HSE06 on r2SCAN geometries gives an O atom (bonded to 2 In, 1 Ga and 1 Zn; 2.79 Å from the defect) at an O vacancy holding one H (charge -1; as H on metal; the missing O was bonded to 1 In, 1 Ga and 1 Zn; nearest metals In at 2.2 Å, In at 2.6 Å, Ga at 3.3 Å, Zn at 3.6 Å and Ga at 3.8 Å) in amorphous In-Ga-Zn oxide (In:Ga:Zn = 2:1:1) (remark: such values missed their lab check; a learned potential made the glass; it may ionize in a larger cell; metals trap two of the electrons, and in HSE06 such forms are almost never as stable as charge +1; includes a lasting rearrangement of the glass) a NQCC C_Q for ¹⁷O of -1.26 MHz. r²SCAN predicts that an O atom (bonded to 1 Ga and 3 Zn; 3.85 Å from the defect) at interstitial H (charge -1; as H on metal; nearest metals Zn at 1.7 Å, Zn at 1.7 Å, Zn at 2.6 Å, Ga at 2.6 Å and Zn at 3.4 Å) in a-GaZnO (Ga:Zn = 1:2) (remark: not checked against measurements; a learned potential made the glass; usually not the lowest form at this charge; without the cell's charged background, about 0.2 eV higher per unit of positive charge; with the core hole its sign may differ) has an initial-state O 1s binding energy relative to the average for oxygen in the defect-free film of 0.38 eV and an initial-state O 1s core-level binding energy shift relative to the same atom in the defect-free structure of -0.12 eV. DD-RSH-CAM gives the Co$_{\mathrm{Ti}}$ defect in cubic strontium titanate in Pm$\bar{3}$m (remark: the carriers may be the host's own; a charge may not be stable; a further charge may be stable; this method missed its lab check) an upper limit of the stable charge-state range of 3 e. scalar-relativistic CCSD(T) predicts that a pair of neutral Be and Tc atoms in vacuum (lowest-lying state found, measured from the free-atom dissociation limit) (remark: not checked against measurements; less sure, as one determinant describes the pair poorly) has a V(r = 2 Å) of -0.213 eV. GGA-PBEsol gives BaIrIn$_{2}$ in Cmcm (at the r2SCAN equilibrium geometry, lattice constants ordered a < c < b) a (ρ₀λ)_a, constant mean free path of 16.1 ×10⁻¹⁶ Ω m², a resistivity–mean free path product for transport along b, constant-λ approximation of 31.2 ×10⁻¹⁶ Ω m², a ρ₀λ product along c (constant mean free path approximation) of 18.4 ×10⁻¹⁶ Ω m² and a resistivity-mean free path product ρλ in the constant-λ approximation (from the orientationally averaged conductivity) of 20.2 ×10⁻¹⁶ Ω m². r2SCAN + T-matrix and Boltzmann transport predicts that interstitial Mg in wurtzite GaN in P63mc (charge +2, no free-carrier scattering, 1e20 defects/cm³, averaged over directions) (remark: this method missed its lab check on dopants that give free carriers; the defect's scattering is probably a little low) has a lattice thermal conductivity at 300 K with a boundary scattering length of 20 nm of 14.1 W/mK, a lattice thermal conductivity at 300 K with a boundary scattering length of 100 nm of 28.8 W/mK and a lattice thermal conductivity at 300 K with a boundary scattering length of 1000 nm of 60.4 W/mK. r2SCAN+rVV10//rev-vdW-DF2 gives the reaction AlClI2* → AlI2* + Cl* on Al/Sc-terminated Al3Sc(111) (remark: the same calculation in rev-vdW-DF2 missed its lab check) an activation energy from the adsorbed reactant of 0.33 eV and a saddle-point energy with respect to the gaseous reactant of -2.01 eV. ωB97M-V//ωB97X-D3(BJ) gives the unimolecular dissociation pathway In(CF$_{3}$)$_{3}$⁻ → CF$_{3}$⁻ + In(CF$_{3}$)$_{2}$ in vacuum (remark: not checked against measurements) a ΔE$_{diss}$(0 K) of 3.14 eV. PBE0-D3(BJ)//ωB97X-D3(BJ) predicts that the gas-phase ion-pair formation e⁻ + HfCpCl2 → HfCl2⁺ + Cp⁻ + e⁻ (remark: not checked against measurements) has a thermochemical threshold at 0 K of 10.36 eV. LAK on r2SCAN geometries predicts that the 42 Zn atoms in a-InGaZnO (In:Ga:Zn = 1:3:6) (sample 2, generated by quenching, no defect introduced) (remark: such values missed their lab check; a learned potential made the glass) has a mean absolute C_Q(⁶⁷Zn) (all sites) of 22.1 MHz, a mean absolute ⁶⁷Zn quadrupolar coupling constant C_Q over the 28 sites coordinated by 4 O atoms of 22.6 MHz and a mean absolute ⁶⁷Zn quadrupolar coupling constant C_Q over the 12 sites coordinated by 5 O atoms of 15.7 MHz. B2GP-PLYP-D3(BJ)//ωB97X-D3(BJ) predicts that the gas-phase dissociative electron attachment e⁻ + TiEtCl → TiEt⁻ + Cl (remark: not checked against measurements) has a thermochemical threshold at 0 K of 4.37 eV. LAK on r2SCAN geometries gives an In atom (bonded to 5 O; 3.77 Å from the defect) at interstitial H (charge -1; as a hydroxyl; nearest metals Ga at 2.4 Å, In at 2.6 Å, In at 2.8 Å, Ga at 2.8 Å and In at 2.8 Å) in amorphous InGaZnO4 of low density (5.53 g/cm³) (remark: such values missed their lab check, which had only other elements; a learned potential made the glass; the structure isn't a minimum in HSE06; metals trap two of the electrons, and in HSE06 such forms are almost never as stable as charge +1; includes a lasting rearrangement of the glass) a quadrupole coupling constant C_Q of ¹¹⁵In of -292 MHz. PBE0-D3(BJ)/SMD//B3LYP-D4 gives the oxidative attack of aqueous HO$_{2}$⁻ on the Si–Sn bond of the SiH$_{3}$–SnH$_{3}$ cluster model of SiGeSn (multistep oxidation in 1 M etchant with 3 extra explicit solvent waters) (remark: this method missed its lab check) a maximum Gibbs energy rise from the reactants or any minimum to a later transition state at 25 °C of 36.4 kJ/mol and a common logarithm of the transition-state theory (TST) rate per bond per second in 1 molar etchant at 25 °C of 6.4. rev-vdW-DF2 on r2SCAN+rVV10 geometries gives one W atom on suspended single-layer 1T-HfSe$_{2}$ with a closest-spaced pair of V_Se, one per face (remark: the same calculation in r2SCAN+rVV10 missed its lab check; includes a lasting relaxation of the sheet; the empty opening is metastable) an E$_{b}$ at the lowest-energy site, relative to the free atom (positive = bound) of 5.71 eV and an energy relative to an adatom on the pristine sheet at its deepest site of -0.79 eV. r²SCAN gives the Si$_{\mathrm{As}}$ defect in zincblende gallium arsenide (charge state -1) (remark: such values missed their lab check, which had only other elements; one k-point can split like atoms by about 0.3 eV) an initial-state Ga 2p BE shift vs. the perfect crystal (avg. of 4 atoms, 2.4 Å from defect center) of -0.69 eV. RPBE on r2SCAN geometries gives Co migration by the vacancy mechanism in TaC in Fm-3m (on C's site, paired with a vacancy of C) (remark: the same calculation in r2SCAN missed its lab check) a diffusion activation energy at constant vacancy concentration of 2.27 eV.